Compound & Space group & Case & Method & Result \\
\hline
Na2SrO2 (sodium strontium oxide) & P-3m1, no. 164 & - & M11 & calculated minimum vertical band gap 9.374 eV \\
Ba5Ga5Sn & P-6m2 & - & DFT (LDA) & N(E) within ~0.4 eV of E_F 0.428 states/eV per atom \\
GdCuO2 (gadolinium copper oxide) & R-3m, no. 166 & - & DFT (PBEsol) & elastic stiffness coefficient c44 11.37 GPa; maximum atom-resolved spin moment 6.759 μB; Poisson's ratio (Voigt–Reuss–Hill average) 0.384 \\
Ca-La-Au-Ga compound CaLaAuGa & F-43m, no. 216 & - & PET-OMAD-S (machine-learned potential) & VRH shear modulus G 21.15 GPa; VRH-averaged elastic modulus E 56.69 GPa; elastic stiffness coefficient c11 75.04 GPa; elastic stiffness coefficient c12 51.15 GPa; elastic stiffness coefficient c44 30.99 GPa; Poisson's ratio (Voigt–Reuss–Hill average) 0.340 \\
Na3CrBr6 (sodium chromium bromide) & P-31c, no. 163 & - & PBE0 & maximum atom-resolved spin moment 3.061 μB \\
AlIn2N2P & P3m1 & - & TPSS & mean atomic volume 16.8 A^3/atom \\
Cs2Rb2AgAuP2 & C2 & +3.6% shear strain between [010] and [100] & hybrid DFT (HSE06) & electron effective mass 0.46 m0 \\
Ta-Nb-Pd compound Ta8Nb2Pd & C2/m, no. 12 & - & SevenNet-0 (machine-learned potential) & B_0 191 GPa \\